Simulation summary

## Nb5Mn4Ru in #123
MACE-MPA-0 (machine-learned potential) results
bulk modulus: 225 GPa

## BaSeAs2O8 in #12
SevenNet-0 (machine-learned potential) results
bulk modulus: 29 GPa

## Cs2Ge3Te5 in #12
PBEsol results
bulk modulus: 19 GPa

## Ta4AuC3 in #194
PBEsol results
bulk modulus: 278 GPa

## TiMo3W2PtAl in #6
r2SCAN results
bulk modulus: 248 GPa

## ScTiCu4Al2 in I41/amd
PBEsol results
bulk modulus: 133 GPa

## BeGaSiN3 in Cc
PBEsol results
bulk modulus: 213 GPa

## InGa5P2As4 in #6
PBEsol results
bulk modulus: 71 GPa

## Mo2Pd3 in #139
MEAM (force field) results
remark: doubtful: it relaxed to a cell whose proportions differ from the given one's by over 8%
bulk modulus: 233 GPa

## Zr2MoSi6 in #21
PBEsol results
bulk modulus: 162 GPa

## Co4Ni5 in #139
MACE-MPA-0 (machine-learned potential) results
bulk modulus: 220 GPa

## Ca4Cd2AsPSb2 in #8
PET-OMAD-S (machine-learned potential) results
bulk modulus: 43 GPa

## HfZr2CoNi2Al3 in #38
r2SCAN results
bulk modulus: 152 GPa

## Ca3SiS in #74
MACE-MPA-0+D3(BJ) (machine-learned potential) results
bulk modulus: 40 GPa

## Co3PtPd2 in C2/m
MACE-MPA-0 (machine-learned potential) results
bulk modulus: 202 GPa

## MgYPd5P2 in #123
r2SCAN results
bulk modulus: 146 GPa